First-principles data

non-crystalline In-Zn oxide of metal composition In:Zn = 5:1, O atom (bonded to 2 In and 2 Zn; to 3 In and 1 Zn without the defect; 3.54 Å from the defect) at interstitial H (charge -1; as a hydroxyl; nearest metals In at 2.5 Å, In at 2.6 Å, In at 2.6 Å, In at 2.8 Å and In at 2.9 Å) by r2SCAN meta-GGA (remark: such values missed their lab check; a learned potential made the glass; it may ionize in a larger cell; metals trap two of the electrons, and in HSE06 such forms are almost never as stable as charge +1; the sign means little, as η is near 1) => NQCC C_Q for ¹⁷O -3.16 MHz, EFG asymmetry parameter η 0.96
a CuInP2S6-type monolayer of CuScP2Se6, relaxed from a polar start, dipole pointing up by r2SCAN meta-GGA (remark: not checked against measurements; another form is lower than the polar one) => lattice constant a 6.442 Å, separation of the two outermost atomic planes 3.52 Å, OOP 2D polarization (positive when pointing up) 4.52 pC/m, vacuum-to-vacuum electrostatic potential step (top minus bottom) 0.510 V